First-principles data

r2SCAN+rVV10 run on a free-standing (211) film of 5 cation layers cut from antipolar orthorhombic (Pbca) Hf0.5Zr0.5O2, indexed on a 10.0 × 5.2 × 5.1 Å cell, Hf and Zr in alternate planes, in-plane lattice relaxed, with areas as cut, bare (remark: not checked against measurements) finished: mean M–(μ_2-O) bond distance on the face with the lower vacuum energy level = 1.99 Å, avg. O Bader charge (bound to 2 cations, lower-E_vac face) = -1.26 e, mean M–(μ_3-O) bond distance on the face with the lower vacuum energy level = 2.15 Å, avg. O Bader charge (bound to 3 cations, lower-E_vac face) = -1.34 e, mean M–(μ_4-O) bond distance on the face with the lower vacuum energy level = 2.17 Å, avg. O Bader charge (bound to 4 cations, lower-E_vac face) = -1.34 e
rev-vdW-DF2 run on MoOCl3 on Si-terminated Mo3Si(110) with 17.7 preadsorbed Si atoms per nm², 1.35 nm² surface supercell (remark: this method missed its lab check on clean surfaces; the surface itself rearranges; an adsorbed state may be short-lived; the search may have missed a lower arrangement of the layer) finished: E_ad (negative = bound) = -2.83 eV, ΔE_ads relative to the clean surface (positive = weaker adsorption) = 0.42 eV
transition-state theory with Eckart tunneling on r2SCAN-D4//ωB97X-D3(BJ) run on gas-phase silylation Ru(CH2CHCH2)2(cod) + SiH4 → Ru(CH2CHCH2)(SiH3)(cod) + CH3CHCH2, cod: 1,5-cyclooctadiene (remark: not checked against measurements; part of the path wasn't followed, so the barrier may be higher) finished: log10 of the high-pressure-limit rate constant (cm³ molecule⁻¹ s⁻¹) at 100 °C = -23.8, log10 of the high-pressure-limit rate constant (cm³ molecule⁻¹ s⁻¹) at 200 °C = -21.4, log10 of the high-pressure-limit rate constant (cm³ molecule⁻¹ s⁻¹) at 300 °C = -19.9, log10 of the high-pressure-limit rate constant (cm³ molecule⁻¹ s⁻¹) at 400 °C = -18.8
r2SCAN with a full core hole run on a-In-Ga-O (cation ratio In:Ga = 2:1), O atom (neighbours Ga at 1.87 Å (which has 4 O), Ga at 1.91 Å (4 O), In at 2.33 Å (6 O), In at 2.37 Å (7 O); 3.96 Å from the defect) at an O vacancy (charge 0; the missing O was bonded to 3 In and 1 Ga; nearest metals In at 2.0 Å, In at 2.1 Å, In at 2.1 Å, Ga at 2.3 Å and Ga at 4.0 Å) (remark: such values missed their lab check; a learned potential made the glass; it may ionize in a larger cell) finished: O K-edge absorption onset shift relative to the same atom without the defect = 0.48 eV, O K-edge XAS spectral centroid relative to that of the same atom in the absence of the defect = 0.19 eV
PBEsol ΔSCF on r2SCAN+rVV10 geometries run on hydroxylated (010) face of beta-Ga2O3 bearing 5.8 terminal and 5.8 bridging OH groups per square nanometer, surface Ga atom (bonded to 4 O, and to 2 O of the adsorbate; 1.9 Å below the adsorbate-free surface's top heavy atom) beside the adsorbed product of the step OH* + CF3COOH → O2CCF3* + H2O, adsorbate coverage of 0.73 per nm² (remark: its lab check passed, but had no case like this; its calibration, in a metal, may not carry over; the product may have lower forms) finished: Ga 2p3/2 binding energy (referenced to the vacuum level of the adsorbate-free surface, calibrated to one measured line) = 1122.46 eV
LAK on r2SCAN geometries run on amorphous Ga-Zn oxide (Ga:Zn = 1:2), Zn atom (bonded to 5 O; 3.47 Å from the defect) at an O vacancy holding one H (charge -1; as H on metal; the missing O was bonded to 1 Ga and 2 Zn; nearest metals Zn at 1.3 Å, Zn at 2.0 Å, Ga at 2.7 Å, Ga at 3.2 Å and Ga at 3.4 Å) (remark: such values missed their lab check; a learned potential made the glass; metals trap two of the electrons, and in HSE06 such forms are almost never as stable as charge +1) finished: ⁶⁷Zn quadrupolar coupling constant C_Q = -24.5 MHz
r2SCAN-D4/SMD//B3LYP-D4 run on the aqueous cleavage of the Si-O bond of SiF3-OTi(OH)3 (a cluster model of a silicate of Ti) by OH⁻, 3 further explicit waters, etchant at 1 mol/L, associative path (remark: this method missed its lab check; in ωB97M-V/SMD it lies below a neighboring minimum, so is no barrier from that side; includes the metal's uptake of water; the metal may hold too few waters; forms with a further bridge, which can be much lower, were left out) finished: Gibbs free energy of TS3 (H transfer) relative to the separated reactants at 25 °C = -49.0 kJ mol⁻¹
DFT (PBEsol) run on (101)-oriented alpha-cristobalite SiO2 with 4.9 Q3 Si-OH surface sites per nm², band of the rock of CH3 bonded to Si (mixed with the antisymmetric Si-C stretch of CH3 bonded to Si; the 2nd highest in wavenumber of 3 such; 2 modes per cell) at the reacting site before the step O-SiMe3* + [AlMe2(OiPr)]2 → O-Al2Me3(OiPr)2* + SiMe4 (earlier: SiMe3(NMe2) binds at O-H and loses NMe2 as HNMe2), 1.6 nm² supercell (remark: not checked against measurements) finished: per-cell infrared absorption intensity for light polarized normal to the surface = 0.2 km/mol